crystal & case & method & remark & kinetic energy left in the outward centre-of-mass motion of OH once free of the surface, estimated for a recoil of 4.499 eV [eV] & kinetic energy left in the outward centre-of-mass motion of OH once free of the surface, estimated for a recoil of 4.823 eV [eV] & kinetic energy left in the outward centre-of-mass motion of OH once free of the surface, estimated for a recoil of 6.323 eV [eV] \\
\hline
hydroxylated wurtzite ZnO(0001), with 5.6 bridging OH per nm² & recoil ejection of OH from the surface, entire OH fragment knocked perpendicularly away from the surface, initially held by 3 O–Zn bonds with its O atom 0.96 Å lower than the highest atom, lateral cell area 1.08 nm², 0 K & r2SCAN molecular dynamics & not checked against measurements & 0.14 & 0.40 & 1.78 \\